Compound  Space group  Method  Result
Co6 In1 La12  Im-3  DFT (r2SCAN)  electronic DOS at the Fermi energy 0.83 per eV per atom
ordered BaIn₂.₅Ga₁.₅  P-4m2  DFT (r2SCAN)  average Ba Bader charge 1.25 e; average In Bader charge -0.26 e; average Ga Bader charge -0.39 e
F2 K9 O32 Si12 Y3  P-1  DFT (r2SCAN)  nearest-neighbour Si–O distance 1.58 angstrom; nearest-neighbour Y–O distance 2.22 angstrom; nearest-neighbour K–F distance 2.57 angstrom; nearest-neighbour K–O distance 2.76 angstrom
Am2MoN4  Fddd  DFT (r2SCAN)  N(EF) including spin-orbit coupling 0.63 per eV per atom